Computed values

HSE run on V_O + 2 F near the a-HfO2/a-InGaZnO4 interface, z = 0.8 Å into amorphous InGaZnO4, with z = 0 at interface 1 (remark: one site in one model; shallow levels aren't counted; includes a wider rearrangement of the stack) finished: stable charge state q for any EF in the a-InGaZnO4 gap = 0.00 e
HSE run on near-interfacial O vacancy with incorporated hydrogen and fluorine in the all-amorphous SiO2/InGaZnO4 heterostructure (model no. 2), z = 2.3 Å into amorphous InGaZnO4, with z = 0 at interface 1 (remark: one site in one model; shallow levels aren't counted) finished: stable charge state q for any EF in the a-InGaZnO4 gap = 2 e
HISS run on O vacancy with added H near the amorphous Al2O3/amorphous InGaZnO4 interface, z = 0.4 Å into amorphous Al2O3, with z = 0 at interface 2 (remark: one site in one model; shallow levels aren't counted; the passivant doesn't stay bonded at the defect; includes a wider rearrangement of the stack) finished: stable charge state q for any EF in the a-InGaZnO4 gap = 3 e